Computed values

| Crystal | Space group | System | Method | Remark | Quadrupole coupling eQVzz/h of ⁷³Ge [MHz] |
|---|---|---|---|---|---|
| alpha-quartz GeO2 | P3121 | Al on Ge's site next to Hf on Ge's site, charge 0, spin 1/2, about C1 symmetry, nucleus: Ge with 4 O at 1.73 to 1.75 Å, 3.62 Å from the atom with the most spin | DD-PBE0 on HSE06 geometries | HSE06, which gave the structure, may spread the hole too far; the sign means little, as η is near 1 | 12.4 |